r2SCAN+rVV10 predicts that an N atom (in C6H18N3Sn; bonded to 2 C and Sn) of the adsorbed product of the step O-H* + Sn(NMe2)4 → O-Sn(NMe2)3* + HNMe2 on HfO2(-111) (monoclinic, hydroxylated, 2.3 terminal OH nm⁻² + 2.3 bridging OH nm⁻²) (0.76 nm⁻² coverage) (remark: the product may have lower forms) has a bond length N-C of 1.45 Å, a bond length N-Sn of 2.05 Å and a height above the adsorbate-free surface's top heavy atom of 2.9 Å.